Computed values

substrate-free ZrO2 film 6 cation layers thick, cut parallel to the (101) plane of the tetragonal P42/nmc crystal, hkl referred to a 3.6×3.6×5.2 Å cell, p(1×2) surface cell, clean surfaces, 2 La substituting Zr and 1 O vacancy per 91 Å², dopants in the topmost cation layer by LDA on r2SCAN+rVV10 geometries (remark: the same calculation in r2SCAN+rVV10 missed its lab check; the doped film is only metastable with the dopants in the middle) -> seg. energy w.r.t. mid-film (negative means favorable) -1.580 eV per La